PET-OMat-S (machine-learned potential) run on Au2 Pd1 Sn1 in Fm-3m finished: second-order elastic constant C11 = 92.03 GPa, second-order elastic constant C12 = 109.8 GPa, second-order elastic constant C44 = 30.21 GPa
MACE-MPA-0 (machine-learned potential) run on Al1 Au1 Ni1 in I-4m2 finished: second-order elastic constant C11 = 145.6 GPa, second-order elastic constant C12 = 74.73 GPa, second-order elastic constant C13 = 95.14 GPa, second-order elastic constant C33 = 135.6 GPa, second-order elastic constant C44 = -28.23 GPa
WC run on Mg1 Pb1 S2 in P-4m2 (remark: doubtful: the cell is unstable against strain in DFT) finished: second-order elastic constant C11 = 58.21 GPa, second-order elastic constant C12 = 33.85 GPa, second-order elastic constant C13 = 43.83 GPa, second-order elastic constant C33 = 55.97 GPa, second-order elastic constant C44 = -17.37 GPa
PBEsol run on zinc-blende PbSe (remark: doubtful: the cell is unstable against strain in DFT) finished: second-order elastic constant C11 = 35.94 GPa, second-order elastic constant C12 = 33.68 GPa, second-order elastic constant C44 = -7.66 GPa